Computed values

| Compound | Symmetry | Case | Theory | Remark | Result | experimental value |
|---|---|---|---|---|---|---|
| (010) monoclinic copper(II) fluoride surface | - | t_film = 9.3 Å | r²SCAN+D3(BJ) | doubtful: it includes the strain energy of another functional's geometry | surface energy σ 0.77 J/m^2 | - |
| In2S3 | R-3m | sheet, 3 layers | PBE+D3(BJ) | - | electron affinity χ 5.89 eV | - |
| Pd₂GeSi | Pmn2₁, no. 31 | with -3% equibiaxial strain parallel to (010) in the ordered crystal's frame | PBEsol | - | a-axis length 3.330 Å; cell length b 5.948 Å; unit-cell parameter c 5.986 Å | - |
| Sc₆GaTe₂ | P6̄2m, no. 189 | neutral Sc-site vacancy (12-fold site), 27 atoms/cell | PBEsol | - | mean density of states in a window of roughly ±0.4 eV centred on EF 1.065 states/eV per atom | - |
| Pb₃CdTe₄ | R3̄m, no. 166 | - | r2SCAN | - | electron band mass 0.14 mₑ | - |
| NaLiH₂ | P4/mmm, no. 123 | - | vdW-DF-cx | - | NaH–LiH mixing energy (Fm3̄m endmembers as reference) 61.79 meV/atom | - |
| W₃Mo₂ | I4/mmm, no. 139 | - | PBEsol | - | a-axis length 3.146 Å; unit-cell parameter c 15.71 Å | - |
| Ni2GeSi | P21/m | (001) surface, 17.3 Å film | PBE | - | mean NN distance 2.313 Å; distance between the top and bottom atomic planes of the slab 16.21 Å; shortest interatomic distance d_min 2.269 Å | - |
| Cd₂ZnTe₃ | P3m1, no. 156 | Zn-site Ga, 1 out of 4 | PBE | - | a-axis length 4.617 Å; unit-cell parameter c 11.25 Å; average distance from the dopant site to its 4 nearest neighbors 2.849 Å; relative change in volume per atom 1.661 % | - |
| Sr₃TiMoO₈ | R3m, no. 160 | - | PBEsol | - | volume 14.8 Å³/atom | - |
| (101̄0) 2H-silicon carbide surface | - | 10.7 Å slab, dangling bonds saturated with H | GLLB-SC | - | computed Eg 4.45 eV | bulk SiC (2H, P63mc): band gap 3.2 eV |
| SnBiSbTe₄ | R3m, no. 160 | - | WC | doubtful: the gap is so narrow that the bands may be inverted | electron band mass 0.11 mₑ | - |
| Hg₂Zn₂Se₂TeS | R3m, no. 160 | - | PBE | - | computed Eg 0.00 eV | - |
| SnSi₇C₈ | Cm, no. 8 | C-site P (site 3 of 8), 1 out of 16 | GFN1-xTB (tight binding) | - | computed max. energy gap near EF 1.197 eV; computed E_LUMO − E_HOMO 0.000 eV | - |
| NbWSn₂S₈ | Cm, no. 8 | 2D form, layer number N = 1 | LDA | - | mean density of states in a window of roughly ±0.2 eV centred on EF 0.393 states/eV per atom | - |
| (001) FeSi-type osmium monosilicide surface | P2₁3, no. 198 | t_film = 7.1 Å | PBEsol | - | work function Φ 4.93 eV | - |
| (112̄0) ZrWC₂ surface | P6̄m2, no. 187 | t_film = 4.6 Å | WC | doubtful: it includes the strain energy of another functional's geometry | surface energy σ 2.88 J/m^2 | - |
| W₂S₃Se | Pmm2, no. 25 | Se-site Bi, 1 out of 4 | LDA | doubtful: the moment doesn't fit the electron count, so bands are partly filled on this k-mesh | total spin moment ms of the cell 0.558 Bohr magnetons; largest atomic spin magnetic moment 0.064 Bohr magnetons | - |
| W₂Mo₂Se₇Te | Pm, no. 6 | neutral Se on the W site (next to 5 Se and 1 Te), 24 atoms/cell | LDA | - | total spin moment ms of the cell 0.029 Bohr magnetons; largest atomic spin magnetic moment 0.008 Bohr magnetons | - |
| AlGaMgO4 | R3m | (11-20) surface, 6.3 Å film | LDA | - | electron affinity χ 3.93 eV | - |
| (100) B27 titanium monosilicide surface | - | t_film = 6.5 Å | PBEsol | - | work function Φ 3.01 eV | - |
| (100) Sr₂FeO₃Cl surface | P4/nmm, no. 129 | t_film = 3.9 Å | MACE-MPA-0 (machine-learned potential) | not the ground state | surface energy σ 0.65 J/m^2 | - |
| AlGa₂Se₂S | - | 2D form | PBE | - | mean NN distance 2.413 Å; out-of-plane distance between the outermost atoms 4.979 Å; a-axis length 3.748 Å; cell length b 19.45 Å; avg. distance from Ga to its 4 NNs 2.465 Å; avg. distance from Al to its 4 NNs 2.466 Å | - |
| cesium triiodide (CsI₃) | Pnma, no. 62 | (001) face, t_film = 15.1 Å | PBEsol | - | IP 5.96 eV | - |
| CoAs | Pnma | (001) surface, 11.7 Å film | PBE | - | mean NN distance 2.321 Å; distance between the top and bottom atomic planes of the slab 10.75 Å; shortest interatomic distance d_min 2.288 Å | - |
| TiTaSi₄ | C2, no. 5 | Si-site Sb (site 1 of 4), 1 out of 20 | r2SCAN | - | energy of substitution 2.33 eV | - |
| Ni₄InSb | P6̄m2, no. 187 | neutral Ni-site vacancy (next to 2 In, 6 Ni and 3 Sb), 36 atoms/cell | r2SCAN | - | mean density of states in a window of roughly ±0.4 eV centred on EF 0.636 states/eV per atom | - |
| (001) MgCuAs surface | P4/nmm, no. 129 | t_film = 18.7 Å | PET-MAD-S 1.6 (machine-learned potential) | - | surface energy σ 0.72 J/m^2 | - |
| RbPb₂AsBr₂ | P6̄m2, no. 187 | - | r²SCAN+rVV10 | - | electron band mass 0.17 mₑ | - |
| (112̄0) MgCu₃ surface | R3̄m, no. 166 | t_film = 5.4 Å | PBEsol | - | mean density of states in a window of roughly ±0.2 eV centred on EF 0.433 states/eV per atom | - |
| AgPS3 | C2/m | - | r2SCAN | - | avg. distance from P to its 4 NNs 2.060 Å | - |
| LiAsSe₂ | C2/m, no. 12 | - | PBE+D4 | doubtful: it includes the strain energy of another functional's geometry | formation energy per atom -0.54 eV/atom | - |